{"formula": "tetragonal (P42/nmc) HfO2 with Al on 12.5% of the cation sites and compensating vacancies on 3.12% of the O sites", "case": "clamped to the polar phase's (111) plane at -2% biaxial strain, in its own lowest orientation, one quasi-random Hf28Al4O62 cell", "xc": "LDA", "remark": "not checked against measurements; the tetragonal cell is distorted, and is tetragonal only on average", "smallest of the three pseudocubic lattice parameters [Å]": 4.971, "intermediate axis length of the pseudocubic unit cell [Å]": 5.005, "longest pseudocubic lattice parameter [Å]": 5.076}
{"formula": "amorphous In-Zn oxide (In:Zn = 1:1)", "case": "Zn atom (bonded to 4 O at 1.91 to 2.03 Å) (the 3rd highest in coupling of 3 such), defect-free, quenched sample 1", "xc": "r2SCAN with semicore states", "remark": "such values missed their lab check; a learned potential made the glass", "nuclear quadrupole coupling constant C_Q of ⁶⁷Zn [MHz]": -18.0}
{"formula": "otherwise H-passivated Si(001)-2×1 surface", "case": "reaction GeH4(g) → GeH3* + H* (dissociative adsorption) at the two atoms of one dimer (bare Si and bare Si), A = 2.36 nm² per surface cell", "xc": "HSE06-D3(BJ)//r2SCAN+rVV10 with a ωB97M-V cluster correction", "remark": "not checked against measurements", "energy of adsorption before reaction, with negative values for bound states [eV]": -0.38, "E(product) − E(separated reactants) [eV]": -2.57}
{"formula": "polar orthorhombic (Pca21) ZrO2 with La on 6.25% of the cation sites and compensating vacancies on 1.56% of the O sites", "case": "single-domain (001) epitaxial film at -3% in-plane biaxial strain, single Zr30La2O63 SQS, 1 ∥ long axis, 3 ∥ polarization defined relative to the fluorite phase", "xc": "LDA", "remark": "not checked against measurements; functionals disagree widely", "piezoelectric coefficient e33 [C/m2]": -0.94}
{"formula": "alpha-Ti", "sg": "P6_3/mmc", "case": "Au at a substitutional site (AuTi)", "xc": "RPBE", "remark": "the same calculation in PBEsol missed its lab check", "minimum principal component of the elastic dipole tensor (positive = expansive) [eV]": -1.5, "intermediate principal elastic dipole component (sign convention: positive = expansive) [eV]": -1.5, "largest principal value of the elastic dipole tensor (positive for lattice expansion) [eV]": 0.4}
{"formula": "monoclinic ZrO2", "sg": "P2_1/c", "case": "Ba replacing Zr (BaZr), using elemental reference phases for the atomic chemical potentials", "xc": "HSE06", "remark": "a hybrid suits this metal reservoir poorly; not checked against measurements", "formation energy in the -2 charge state with the Fermi level at the valence band maximum [eV]": 11.94}
{"formula": "2H-aluminum nitride", "case": "bismuth on the aluminum site", "xc": "r2SCAN with HSE06 band edges", "remark": "spin-orbit coupling matters here, and is left out; an unsure finite-size correction; the host's gap may be too narrow", "(+/2+) CTL above the VBM [eV]": 1.83, "(+/2+) CTL below the CBM [eV]": 3.77}
{"formula": "splitting of chemisorbed CH3N into adsorbed CH3 and a nitrogen adatom on Al-terminated θ-CuAl2(001)", "xc": "RPBE//rev-vdW-DF2", "remark": "not checked against measurements", "reaction energy at infinite separation of the adsorbed species [eV]": -0.19}
{"formula": "InF3 (01-12)", "case": "ligand transfer F* + SiHCl(CH3)2 → Cl* + SiHF(CH3)2, which hands Cl to a top In atom (originally bonded to 6 F), surface area of 1.17 nm² per cell", "xc": "r2SCAN+rVV10", "d_Cl-In (new bond, product) [Å]": 2.55}
{"formula": "BCl3 adsorbed on bare MgO(100)", "case": "coverage 0.71 per nm², intact", "xc": "ωB97M-V//r2SCAN+rVV10", "remark": "not checked against measurements; a bond of the surface opens", "E_ads (negative for stable adsorption) [eV]": -2.32}
{"formula": "Σ57 (227)[1-10] symmetric tilt grain boundary in fcc Cu", "xc": "r²SCAN", "remark": "a lower structure may exist", "shortest Cu–Cu interatomic distance [Å]": 2.36}
{"formula": "a-InGaZnO (In:Ga:Zn = 1:3:6)", "case": "Zn atom (bonded to 4 O; 3.17 Å from the defect) at an O vacancy (charge +2; the missing O was bonded to 1 Ga and 3 Zn; nearest metals Zn at 2.1 Å, Zn at 2.4 Å, Ga at 2.5 Å, Ga at 2.9 Å and Zn at 3.2 Å)", "xc": "LAK on r2SCAN geometries", "remark": "such values missed their lab check; a learned potential made the glass; the structure isn't a minimum in HSE06; includes a lasting rearrangement of the glass", "nuclear quadrupole coupling constant C_Q of ⁶⁷Zn [MHz]": -30.5}
{"formula": "barium-doped HfO2, monoclinic P21/c polymorph, 3.12% cation-site substitution, 1.56% of O sites vacant as compensation", "case": "lattice-matched to the polar phase's (111) plane under -2% biaxial strain, own minimum-energy orientation, cation disorder from a single Hf31BaO63 SQS", "xc": "r²SCAN", "remark": "not checked against measurements; the monoclinic phase is strongly distorted", "tr(ε^S)/3 (static, relative)": 23.8, "εzz(0) at fixed strain, z along the film normal, long axis ≈55° and twofold axis ≈55° from z, z within its acute angle": 27.6, "direction-averaged optical permittivity": 4.53, "lowest principal static κ at fixed strain": 18.0, "intermediate principal static κ at fixed strain": 24.2, "highest principal component of the static clamped-strain permittivity": 29.2}
{"formula": "adatom of Se on the Se face on free-standing monolayer WSSe (Janus 2H)", "xc": "r2SCAN+rVV10", "remark": "such values missed their lab check", "(−/0) CTL above the VBM [eV]": 2.03, "(−/0) CTL below the CBM [eV]": -0.18, "ε(0/-1) vs. vacuum [eV]": -3.63}
{"formula": "amorphous Ga-Zn-O with Ga:Zn = 2:1", "case": "O vacancy (charge +1; the missing O was bonded to 2 Ga and 1 Zn; nearest metals Zn at 1.9 Å, Ga at 2.1 Å, Ga at 2.3 Å, Ga at 3.5 Å and Zn at 3.8 Å)", "xc": "HSE06 on r2SCAN geometries", "remark": "not checked against measurements; a learned potential made the glass; this form is never the stable one in HSE06", "rms EPR linewidth ΔB_rms (whole pattern, In, Ga and H hyperfine structure) [mT]": 62.3, "square root of the second central moment of the full EPR spectrum due to In, Ga and H hyperfine interactions without the nucleus contributing most [mT]": 2.4, "spin-density participation ratio normalised to a cell of about 170 atoms": 0.036}
{"formula": "gallium nitride GaN", "sg": "P6_3mc", "case": "I1 stacking fault on (0001), hole concentration 10×10²⁰ cm⁻³", "xc": "LDA on r2SCAN geometries", "remark": "not checked against measurements", "fault energy per unit area [mJ/m²]": 19.2}
{"formula": "calcium and zirconium co-doped zinc blende Al0.75Sc0.25N, 2.08 at.% Ca and 2.08 at.% Zr on the cation sublattice", "case": "stress-free, Al34Sc12ZrCaN48 SQS supercell, one configuration", "xc": "PBEsol", "remark": "not checked against measurements", "energy above the wurtzite phase [meV per formula unit]": 108.6}
{"formula": "low-density amorphous InGaZnO4 (4.75 g/cm³)", "case": "Ga atom (bonded to 5 O; 3.46 Å from the defect) at an O vacancy holding one H (charge -1; as H on metal; the missing O was bonded to 1 Ga and 3 Zn; nearest metals Ga at 1.7 Å, Zn at 1.8 Å, Zn at 2.1 Å, Ga at 3.7 Å and In at 3.7 Å)", "xc": "HSE06 on r2SCAN geometries", "remark": "such values missed their lab check; a learned potential made the glass; it may ionize in a larger cell; metals trap two of the electrons, and in HSE06 such forms are almost never as stable as charge +1", "C_Q(⁷¹Ga) [MHz]": -10.2}
{"formula": "rearranged form of α-cristobalite SiO2(101) with NH2, after replacing 0.6 NH2 per nm² by Cl", "case": "reaction NH2(surface) + HCl(g) → Cl(surface) + NH3(g), surface area of 1.63 nm² per cell", "xc": "rev-vdW-DF2//r2SCAN+rVV10", "remark": "not checked against measurements; the surface is metastable, as it has a lower form", "mean differential reaction energy over the range from zero to this coverage [eV]": -0.23}
{"formula": "reaction Co(EtCp)2* → Co(cyclo[C(CHCH3)CHCHCHCH])(EtCp)* + H* on Al/Co-terminated CoAl(110) precovered with 1.9 CH3CH(CH2)CH3 per nm²", "case": "in-plane cell area 1.6 nm²", "xc": "optB88-vdW//rev-vdW-DF2", "remark": "the same calculation in rev-vdW-DF2 missed its lab check on clean surfaces' barriers; the program warned about an electronic state; any barrier to entering the layer is left out", "ETS − E(gas-phase reactant) [eV]": -0.73}
{"formula": "Y/Nb co-doped tetragonal HfO2 (P42/nmc) with 6.25% Y and 6.25% Nb on the cation sites", "case": "stress-free, Hf28Y2Nb2O64 SQS supercell, one configuration", "xc": "PBEsol", "remark": "not checked against measurements; the tetragonal cell is distorted, and is tetragonal only on average", "calculated Eg (counting any defect levels) [eV]": 3.39}
{"formula": "intermediate in the gas-phase ligand metathesis WOF4 + Al(CH3)3 → WO(CH3)F3 + Al(CH3)2F", "case": "singlet, with both the reactant and the product bonds", "xc": "PBE0-D3(BJ)//ωB97X-D3(BJ) (ωB97X-V for some structures)", "remark": "not checked against measurements", "relative enthalpy ΔH at 298 K (isolated reactants taken as zero) [kJ/mol]": -67.7}
{"formula": "Mo(NH3)(CO) adsorbed on Mo/N-terminated β-Mo2N(001)", "xc": "rev-vdW-DF2", "internal Mo-N bond length of the adsorbate [Å]": 2.25, "longest N-H bond length in the adsorbate [Å]": 1.03}
{"formula": "the gas-phase dissociative electron attachment e⁻ + HfH2Cl → HfHCl⁻ + H", "xc": "ωB97M-V//ωB97X-D3(BJ)", "remark": "not checked against measurements", "thermochemical threshold Eth(0 K) [eV]": 2.15}